Simulation summary

Interstitial Al in diamond-cubic Ge [Fd-3m] (charge +1, no free-carrier scattering, 1e20 defects/cm³) was studied in r2SCAN + T-matrix and Boltzmann transport (remark: this method missed its lab check on dopants that give free carriers), where its LTC at 300 K with a 20 nm boundary MFP equals 6.32 W m⁻¹ K⁻¹, its LTC at 300 K with a 100 nm boundary MFP equals 12.0 W m⁻¹ K⁻¹ and its LTC at 300 K with a 1000 nm boundary MFP equals 21.4 W m⁻¹ K⁻¹.

An Y-on-In substitution (YIn) in zinc indium gallium oxide ZnInGaO₄ [R3m] (ordered model, neutral, 1e20 defects/cm³) was studied in r2SCAN + T-matrix and Boltzmann transport (remark: this method missed its lab check; the real, disordered material conducts heat much less well), where its 300 K lattice thermal conductivity k⊥c equals 26.5 W m⁻¹ K⁻¹ and its lattice thermal conductivity along the c axis at 300 K equals 19.4 W m⁻¹ K⁻¹.

Within rev-vdW-DF2, IrO3 adsorbed on Ir(211) (remark: this method missed its lab check) is found to have an energy of adsorption (negative = exothermic) of -4.52 eV and an E_f [reference phases: Ir(s), H₂O(g), H₂(g)] of 2.09 eV.

electron-impact ion-pair formation from gas-phase BH₂(NH₃) giving BH(NH₃)⁺ and H⁻ was studied in r2SCAN-D4//ωB97X-D3(BJ) (remark: not checked against measurements), where its 0 K thermochemical threshold energy equals 9.68 eV.